Calculated properties

With PW6B95-D3(BJ)//ωB97X-D3(BJ), we obtain for the gas-phase oxidative addition Ru(CH2CHCH2)2 + H2O → RuH(CH2CHCH2)2(OH) (remark: the same calculation in ωB97M-V missed its lab check on activation energies) an enthalpy barrier at 298 K with respect to the free reactants on the singlet potential energy surface of 38.0 kJ mol⁻¹.
With r²SCAN+rVV10, we obtain for the band of the symmetric Al-O stretch of OH bonded to Al (mixed with the Al-O stretch of O bonded to Al and Si; bend of OH bonded to Al; one mode per cell) at the reacting site before the step Al-O-H* + Hf(NMe2)4 → Al-O-Hf(NMe2)3* + HNMe2 (earlier: AlMe3 monomer binds at O-H and loses Me as CH4, then H2O replaces the grafted group's Me with OH, releasing CH4 (twice)) on α-cristobalite SiO2(101) with 4.9 single silanols per nm² (1.6 nm² cell) (remark: less sure, as it couples to atoms that were held) a fraction of the band's vibrational character from the assigned motion of 34 %.
With HSE06, we obtain for Sc on Al's site next to Si on Al's site in wurtzite AlN in P63mc (charge 0, spin 1/2, about C1 symmetry, nucleus: Al with 4 N at 1.86 to 1.91 Å, 5.29 Å from the atom with the most spin) a ²⁷Al nuclear quadrupole coupling constant (NQCC) of 2.30 MHz, a η$_{EFG}$ of 0.51, a N↑ − N↓ in the atom's Voronoi cell of 0.011 electrons, a local s-channel spin population (PAW-sphere projection) of 0.003 electrons, a p-projected spin magnetization within the atom's PAW sphere of 0.003 electrons and an atomic d spin population ρ$_d$ (PAW sphere) of 0.001 electrons.
With LAK on r²SCAN geometries, we obtain for an O atom (bonded to 2 In and 2 Zn; 3.41 Å from the defect) at an O vacancy with one H 2.2 Å away (charge -1; as H on metal; the missing O was bonded to 2 In and 1 Zn; the metals nearest to the vacant site are Zn at 1.7 Å, In at 1.7 Å, In at 1.9 Å, Zn at 3.1 Å and Zn at 3.5 Å) in indium zinc oxide (amorphous, 1 In per 1 Zn) (remark: such values missed their lab check; a learned potential made the glass; it may ionize in a larger cell; metals trap two of the electrons, and in HSE06 such forms are almost never as stable as charge +1) a ¹⁷O quadrupolar coupling constant C_Q of 1.25 MHz.
With r²SCAN-D4/SMD//B3LYP-D4, we obtain for the Ga(OH)$_2$(H$_2$O)-PH$_2$ + H$_2$O$_2$ reaction in water (Ga–P bond oxidation, cluster model of GaP) (3 further explicit waters, etchant at 1 mol/L, multistep oxidation) (remark: this method missed its lab check; includes the metal's uptake of water; the metal may hold too few waters) a ΔG(separated reactants → TS1) for Ga-O formation with 2 H transfers at 25 °C of 13.6 kJ mol⁻¹, a G$_{rel}$ of the 1st intermediate (intact bond, new metal-bound group other than H2O, T = 25 °C, referenced to separated reactants) of -9.5 kJ mol⁻¹, a ΔG‡(TS2, H transfer) measured from the separated reactants at 25 °C of 43.5 kJ mol⁻¹, a ΔG of the second intermediate vs. separated reactants (bond intact, new ligand other than H2O on the metal, 25 °C) of 7.4 kJ mol⁻¹ and a Gibbs energy of the third transition state relative to the separated reactants (P-O forming, Ga-P breaking, O-O breaking and H transfer, 25 °C) of 37.8 kJ mol⁻¹.
With r²SCAN on r²SCAN+rVV10 geometries, we obtain for a freestanding (100)-oriented ZrO$_2$ thin film 6 cation layers thick, cut from the ferroelectric orthorhombic Pca2_1 phase (polar axis c, with 1 NH3 taken up on each face per 26 Å² cell) (remark: not checked against measurements; the bare film is only metastable) a binding energy per adsorbed NH$_3$ relative to the pristine film (negative for favorable binding) of -1.048 eV.
With binary-encounter-Bethe (BEB) theory on G0W0 levels//ωB97X-D3(BJ), we obtain for gaseous InMe2(CH2Ph) (name: (benzyl)dimethylindium) (remark: this method missed its lab check) a total electron-impact ionization cross section at the peak of 28.7 Å².
Calculations on a tungsten-on-indium substitution neighboring fluorine at an interstitial site (W$_{\mathrm{In}}$–F$_{\mathrm{i}}$) in IGZO (InGaZnO$_4$) in No. 10 (Ga and Zn ordered in rows, charge +1, spin 1/2, on the In site with 6 O at a mean 2.19 Å, about Cs symmetry, nucleus: In with 6 O at 2.12 to 2.32 Å, 3.32 Å from the atom with the most spin, mean of 2 alike) with DD-PBE0 on HSE06 geometries (remark: sensitive to the k-mesh; the sign means little, as η is near 1) yield a C$_Q$(¹¹⁵In) of 186 MHz.
Calculations on an I atom (bonded to Ta of the surface; one of 2 alike) of reacted SiI4 (split into I2Si (on Ta) and 2 × I (on Ta)) on bare cubic TaN(100), distorted (coverage 0.65 per nm²) with r²SCAN ΔSCF on r²SCAN+rVV10 geometries (remark: not checked against measurements; the thin slab distorts; the surface is metastable, as it has a lower form; the slab is probably too thin, so it may be 0.4 eV off; other products may be lower) yield an I 3d5/2 binding energy shift relative to I bonded to Si in gas-phase SiI$_4$ (work function of the adsorbate-free surface added) of -3.95 eV, an I 3d5/2 BE shift, initial-state part (adsorbate-free surface WF added, reference: I bonded to Si in gas-phase SiI$_4$) of -1.92 eV and an I 3d5/2 BE shift due to final-state effects, referenced to I bound to Si in SiI$_4$ vapor (WF of the adsorbate-free surface added to the BE) of -2.03 eV.
With r²SCAN+rVV10, we obtain for a surface Pd atom (bonded to H and 9 Pd; level with the adsorbate-free surface's top heavy atom; one of 3 alike) beside reacted HBr (split into Br (on Pd) and H (on Pd)) on clean (111) surface of palladium (coverage 0.95 per nm²) (remark: other products may be lower) a bonded Pd–H distance of 1.80 Å, a min. Pd-Pd bond distance of 2.71 Å and a Pd-Pd bond length (max) of 2.79 Å.
Calculations on interstitial Ru in 4H-SiC in P63mc (4H polytype, charge -1, spin 1/2, about C1 symmetry, nucleus: Si with 4 C at 1.76 to 1.90 Å, 3.81 Å from the atom with the most spin) with DD-PBE0 on HSE06 geometries yield a N↑ − N↓ in the atom's Voronoi cell of 0.009 electrons.
Calculations on Ru randomly substituted for Al in aluminum (Al) in No. 225 (12.0 per 100 lattice sites) with PBEsol yield a theoretical density of 3.91 g/cm3 and a relative volume difference from the pristine crystal with the same number of sites (uncertain by 0.5 percentage points or more) of -6.0 %.